DFT results

| Crystal | Symmetry | Case | Functional | Remark | Result |
|---|---|---|---|---|---|
| NiAl8Ge | Pmmm | - | a learned potential, harmonic, on a structure that the potential relaxed and DFT didn't | - | minimum optical mode frequency at Γ from a machine-learning force field (MLFF, imaginary modes negative) 7 cm^-1; highest Γ-point phonon frequency without LO-TO splitting (machine-learning potential) 310 cm^-1; lowest vibrational wavenumber among modes that double the unit cell (machine-learned force field, negative when imaginary) 7 cm^-1; MLIP minimum phonon frequency ω_min (negative if imaginary, otherwise 0) 0 cm^-1; highest phonon wavenumber calculated with a machine-learning force field 354 cm^-1; average vibrational frequency calculated with a machine-learned force field 203 cm^-1 |
| In2Al3Sb5 | C222_1 | - | r2SCAN+rVV10 | - | volume per atom 31.2 Å3/atom |
| BeSi6C6 | P-3m1 | (01-12) surface plane | r²SCAN | - | specific surface energy 2.85 J/m^2 |
| LaGaN2 | P3_121 | - | G0W0 with the Bethe-Salpeter equation (from r2SCAN) | - | lowest direct exciton energy (G0W0+BSE) 3.87 eV; theoretical binding energy of the exciton associated with the optical gap 0.21 eV |
| Re2OsB6 | P6_3/mmc | - | GGA-PBEsol | - | phonon-limited resistivity along the most conductive direction at room temperature 4.52 μΩ cm; ratio of the resistivity along the least conductive direction to that along the most conductive 2.61; resistivity due to phonon scattering at 77 K, calculated with Ziman's formula 0.72 μΩ cm; relative temperature coefficient of the electron-phonon resistivity, d(ln ρ)/dT, at room temperature 0.436 % per K; τ_Drude(300 K) 26.2 fs; plasma frequency (PBEsol) 4.93 eV |
| Sr2HfZrSe2S4 | P21/m | - | r2SCANh | - | heat of formation -2.05 eV atom⁻¹ |
| Ni4Be8Si | I4/m | - | r²SCAN | - | bulk modulus B0 174 GPa |
| Sb5Te4 | P-3m1 | - | a learned potential, on a structure that the potential relaxed and DFT didn't | - | mean atomic volume of the structure optimised with a machine-learned potential and not with DFT 30.79 Å3/atom; MLFF formation energy E_form of the MLFF-optimised structure without DFT re-optimisation -0.046 eV atom⁻¹; ML-potential decomposition energy (negative if stable, structure relaxed by the potential and not by DFT) 48 meV/atom |
| body-centered cubic SF6 | - | (1 1 1) surface plane | r2SCAN+rVV10 | - | specific surface energy 0.08 J/m^2 |
| ZrN2 | I4/mcm | - | HSE | - | theoretical band gap Eg 0.00 eV |
| SrS2O6 | R-3 | - | HSE | - | theoretical lowest direct bandgap 6.98 eV |
| Al32O47 | P2 | - | r²SCAN | - | density 3.95 g/cm³; energy above the lowest-energy combination of other phases 25 meV/atom; atomization energy per atom 6.40 eV atom⁻¹ |
| MgSnP2 | I-42d | wavelength: 470, thickness: 500, diameter: 20, bias: 1.2, gap: HSE06, bands: semilocal, shift: -0.2 | a photodiode's simulation (drift-diffusion from r2SCAN and HSE06, with an input set by hand) | with an input set by hand | photodiode 3 dB bandwidth 46.31 GHz; QE at 470 nm 100 %; bandwidth-efficiency product (BEP) 46.27 GHz; photocurrent density at saturation 9433.0 A/cm² |
| Pb3Cu2O4 | P4/mnc | - | r2SCAN+U | - | shear modulus 11 GPa; modulus of elasticity 31 GPa |
| half-Heusler LiInSi | - | carriers: holes | PBEsol, with HSE06's band energies | - | hole mobility along the highest-mobility axis (full matrix elements) 1200 cm² V⁻¹ s⁻¹; μ(m*_DOS/m0)^(3/2) for holes 330 cm² V⁻¹ s⁻¹; momentum relaxation time τm for holes 150 fs; abs(S) at nh = 10¹⁸ cm⁻³ (same model) 350 μV K⁻¹; acoustic-phonon share of the inverse hole mobility 1/μh (nearest 5%) 20 %; valence-band DOS mass m*_DOS based on HSE06 band energies 0.41 mₑ |
| BF3 | Cmcm | - | HSE06+D3 | - | heat of formation -2.93 eV atom⁻¹ |